Computed values

[LDA] tetragonal Cu3SnO4 (No. 107) (remark: doubtful: it includes the strain energy of another functional's geometry): ΔEf = -0.74 eV atom⁻¹
[SCAN] PtPdV6Ge4 (Pm) (remark: doubtful: it includes the strain energy of another functional's geometry): ΔEf = -0.36 eV atom⁻¹
[PBEsol] trigonal RbTlLiMnH6 (No. 156): ΔEf = -0.08 eV atom⁻¹
[vdW-DF3-opt1] BaZrIr (P4/nmm) (remark: doubtful: it includes the strain energy of another functional's geometry): ΔEf = -0.52 eV atom⁻¹
[PET-OMAD-S (machine-learned potential)] BaCa4Te3Se2 (Cm): ΔEf = -1.79 eV atom⁻¹
[rev-vdW-DF2] hexagonal TaMoSi (No. 189) (remark: doubtful: it includes the strain energy of another functional's geometry): ΔEf = -0.51 eV atom⁻¹
[TM] tetragonal Ti3NbNi4 (No. 107) (remark: doubtful: it includes the strain energy of another functional's geometry): ΔEf = -0.26 eV atom⁻¹
[HSE06] rhombohedral HgGeO3 (No. 167): ΔEf = -1.00 eV atom⁻¹
[LDA] hexagonal ZrCuSn (No. 187) (remark: doubtful: it includes the strain energy of another functional's geometry): ΔEf = -0.40 eV atom⁻¹
[LDA] tetragonal ZrAu (No. 129) (remark: doubtful: it includes the strain energy of another functional's geometry): ΔEf = -0.57 eV atom⁻¹
[r2SCAN] Mg3Y2Au4 (P-3m1): ΔEf = -0.70 eV atom⁻¹
[optB88-vdW] hexagonal Zr6ZnSb2 (No. 189) (remark: doubtful: it includes the strain energy of another functional's geometry): ΔEf = -0.50 eV atom⁻¹